First-principles data

DFT (PBEsol) run on HgZn3Se2Te2 in Pmm2 (remark: without LO-TO splitting) finished: highest phonon wavenumber at q = 0 (without LO–TO splitting) = 210 cm-1
r2SCAN meta-GGA run on NaNi4F13 in I-4 finished: largest atomic spin magnetic moment = 2.090 μ_B